DFT results

Crystal; System; Functional; Remark; ⁶⁷Zn quadrupolar coupling constant C_Q [MHz]; Quadrupolar asymmetry parameter ηQ
a-InGaZnO4 (low density, 4.75 g/cc); Zn atom (bonded to 4 O at 1.89 to 2.09 Å), defect-free, melt-quenched sample 7; r2SCAN; "such values missed their lab check; a learned potential made the glass"; 24.3; 0.70